Simulation summary

With transition-state theory on HSE06-D3(BJ)//r2SCAN+rVV10, we obtain for bis(acetylacetonato)dicarbonylruthenium adsorbed on a-Al$_{2}$O$_{3}$ with a surface OH coverage of 7.2 per nm² (at a gas pressure of 10 Pa, in a 2.22 nm² simulation cell) (remark: not checked against measurements; one patch of a glass that a learned potential made; the slab has a lower form) a log10 of the equilibrium fractional coverage by the intact molecule, ignoring reactions (250 °C) of -2.7.
With transition-state theory on ωB97M-V//r2SCAN+rVV10, we obtain for H2 adsorbed on amorphous Si3N4 with 4.3 NH2 and 4.3 NH per nm², carrying the product of Ru(PhEt)(Et-chd) → Ru(PhEt)* + Et-chd (at a gas pressure of 10 Pa, in a 1.16 nm² simulation cell) (remark: not checked against measurements; includes a rearrangement of the surface; one patch of a glass that a learned potential made; the precursor's own reaction is doubtful; the reference surface relaxed to a lower form; the slab has a lower form) a log10 of the equilibrium fractional coverage by the intact molecule, ignoring reactions (250 °C) of -6.0.
With transition-state theory on rev-vdW-DF2//r2SCAN+rVV10, we obtain for tricarbonyl(trimethylenemethane)ruthenium adsorbed on a full inhibitor layer of (3-aminopropyl)triethoxysilane (bound by APTES → SiC9H22NO3* + ½ H2; 1.3 per nm²), less one molecule per cell, on bare ruthenium(0001) (at a gas pressure of 10 Pa, in a 1.57 nm² simulation cell) (remark: not checked against measurements; with estimated vibrations) a log10 of the equilibrium fractional coverage by the intact molecule, ignoring reactions (250 °C) of -5.7.
Calculations on HfCl4 adsorbed on a full inhibitor layer of (dimethylamino)trimethylsilane (bound by SiMe3(NMe2) → SiC5H14N* + H*; 2.7 per nm²) on CoSi$_{2}$(111) (bare, Si-Co-Si termination) (at a gas pressure of 10 Pa, in a 1.10 nm² simulation cell) with transition-state theory on r2SCAN+rVV10 (remark: not checked against measurements; with estimated vibrations) yield a log10 of the equilibrium fractional coverage by the intact molecule, ignoring reactions (250 °C) of -10.0.
Calculations on bis(diethylamino)silane adsorbed on a full inhibitor layer of butanethiol (bound by BuSH → C4H9S* + ½ H2; 6.1 per nm²), less one molecule per cell, on bare tungsten(110) (at a gas pressure of 10 Pa, in a 1.48 nm² simulation cell) with transition-state theory on optB88-vdW//r2SCAN+rVV10 (remark: not checked against measurements; the reference layer relaxed to a lower form; with estimated vibrations) yield a log10 of the equilibrium fractional coverage by the intact molecule, ignoring reactions (250 °C) of -7.5.
Calculations on GaCl3 adsorbed on a full inhibitor layer of (dimethylamino)trimethylsilane (bound by SiMe3(NMe2) + H* → SiC3H9* + C2H7N; 2.5 per nm²) on amorphous HfO2 with 6.7 OH per nm² (1.19 nm² cell, gas at 10 Pa) with transition-state theory on rev-vdW-DF2//r2SCAN+rVV10 (remark: not checked against measurements; one patch of a glass that a learned potential made; with estimated vibrations) yield a log10 of the equilibrium fractional coverage by the intact molecule, ignoring reactions (250 °C) of -0.1.
Calculations on (tert-butylimido)tris(dimethylamido)tantalum adsorbed on a full inhibitor layer of (dimethylamino)trimethylsilane (bound by SiMe3(NMe2) + H* → SiC3H9* + C2H7N; 2.8 per nm²), less one molecule per cell, on amorphous SiO2 with 4.1 OH per nm² (1.45 nm² cell, gas at 10 Pa) with transition-state theory on HSE06-D3(BJ)//r2SCAN+rVV10 (remark: not checked against measurements; one patch of a glass that a learned potential made; the slab has a lower form; with estimated vibrations) yield a log10 of the equilibrium fractional coverage by the intact molecule, ignoring reactions (250 °C) of -8.3.
Calculations on MoCl5 adsorbed on a full inhibitor layer of (dimethylamino)dimethyl(3,3,3-trifluoropropyl)silane (bound by SiMe2(C2H4CF3)(NMe2) → SiC7H15NF3* + ½ H2; 2.0 per nm²), less one molecule per cell, on bare molybdenum(110) (at a gas pressure of 10 Pa, in a 1.54 nm² simulation cell) with transition-state theory on optB88-vdW//r2SCAN+rVV10 (remark: not checked against measurements; its electronic state is in doubt; with estimated vibrations) yield a log10 of the equilibrium fractional coverage by the intact molecule, ignoring reactions (400 °C) of 0.0.